Calculated properties

Within PBEsol on r²SCAN geometries, one impact of a neutral 25 eV Xe atom on Si(100)-2×1 fully covered by Br-Si-Si-Br dimers (incident along the surface normal, on a trajectory passing 0.93 Å from the Br atom 2.1 Å above the top and 0.70 Å from the Si atom at the top, substrate at 0 K) (remark: not checked against measurements; one trajectory, not a mean) is found to have a lasting energy change (of the relaxed slab and whatever left it, at rest, over the untouched slab and the free projectile) of 3.05 eV.
Within RPBE on r²SCAN geometries, one impact of a neutral 50 eV Ar atom on bare (0001) surface of α-quartz SiO2, closed by siloxane bridges (perpendicular impact, aimed 1.66 Å laterally from a surface O atom at the very top and 1.59 Å from a deeper O atom 0.2 Å beneath the top, 0 K slab) (remark: not checked against measurements; a longer run might end differently; one trajectory, not a mean) is found to have a lasting energy change (of the relaxed slab holding the Ar and whatever left it, at rest, over the untouched slab and the free projectile) of 3.03 eV.